Computed values

r²SCAN+rVV10 gives PtSeS [R-3m] a mean atomic volume of 20.9 Å³ per atom.

r²SCAN with HSE06 band edges gives a hydrogen interstitial (H_i) in triclinic magnesium disulfate [No. 2] (in the growth that favours it most) an E_form at the VBM (q = +1) of -1.72 eV and an E_form at the VBM (q = -1) of 4.98 eV.

r2SCAN meta-GGA predicts that the (100) surface of Zr2Sn [Pnma] (ending in Zr over Zr and Sn) has a surface formation energy of 1.68 J m⁻².

HSE06 hybrid DFT gives N on S's site in Ga2TeS2 [I41md] (remark: further charges may be stable) a (1+/0) thermodynamic transition level above the valence band edge of 0.24 eV, a (1+/0) thermodynamic transition level below the conduction band edge of 2.78 eV, a (0/1−) thermodynamic transition level above the valence band edge of 0.67 eV and a (0/1−) thermodynamic transition level below the conduction band edge of 2.35 eV.

r2SCAN meta-GGA gives a (001)-oriented tetragonal V2TaO6 surface [No. 136] (VO2 termination above TaO2) a surface formation energy of 1.40 J m⁻².

r²SCAN+rVV10 predicts that orthorhombic Ge5Te4S [No. 44] has a dNN(Ge–S) of 2.54 Å and a dNN(Ge–Te) of 2.77 Å.

HSE06 hybrid DFT predicts that a random alloy of Ba3V1.5Nb0.5O8 [R-3m] has a calculated electronic band gap of 5.44 eV.

HSE06 hybrid DFT gives a (110)-oriented monoclinic Ni3Ca2O8 surface [No. 12] (O termination above O and Ca, from the bulk band edges) an EA of 4.17 eV.

r²SCAN+rVV10 predicts that a random alloy of Cd0.875Pd0.125Se [P63mc] (remark: The cell didn't keep the structure that is given, since its atoms moved up to 1.1 Å from their sites and it was strained by 9%, so its values are those of a distorted form) has a mean atomic volume of 26.8 Å³ per atom.

r²SCAN with HSE06 band edges predicts that C on As's site in CaMg2As2 [P-3m1] (remark: further charges may be stable) has a (0/1−) thermodynamic transition level above the valence band edge of 0.34 eV and a (0/1−) thermodynamic transition level below the conduction band edge of 1.56 eV.

r²SCAN+rVV10 predicts that the (100) surface of Ca2SiSe4 [Pnma] (ending in Ca over 2 Se) has a depth of empty surface states below the conduction band minimum of 0.34 eV and a tensile surface stress τ averaged over in-plane directions of 0.0 N/m.

r2SCAN meta-GGA gives a (101)-oriented tetragonal ZnCa2Si2O7 surface [No. 113] (O (out of 3 O) termination above Ca, 2 O (out of 3 O) and Si) an energy of filled surface states above the top of the valence band of 0.52 eV and a tensile surface stress τ averaged over in-plane directions of 0.6 N/m.